Computed values

Within r²SCAN+rVV10//rev-vdW-DF2, the reaction Ru(acac)2(CO)2* → Ru(acac)2(CO)* + CO* on Ru(0001) precovered with 5.0 H per nm² (1.59 nm² cell, acac: acetylacetonate) (remark: the same calculation in rev-vdW-DF2 missed its lab check on clean surfaces' barriers; the search may have missed a lower arrangement of the layer; any barrier to entering the layer is left out) is found to have a saddle-point energy with respect to the gaseous reactant of -3.27 eV.
Within RPBE//rev-vdW-DF2, the reaction Si2H6* → 2 SiH3* on Mo(110) precovered with 10.7 O per nm² (1.12 nm² cell) (remark: the layer has a lower arrangement that the search missed; the layer rearranges into a higher form than its reference, and a lower one may exist) is found to have a saddle-point energy with respect to the gaseous reactant of 0.94 eV.
Within rev-vdW-DF2, HCOOH* dissociation to COOH* + H* on Cl/Rh(111) with 6.0 Cl atoms/nm² (supercell area of 1.01 nm²) (remark: this method missed its lab check on clean surfaces' barriers; any barrier to entering the layer is left out) is found to have a saddle-point energy with respect to the gaseous reactant of -0.17 eV.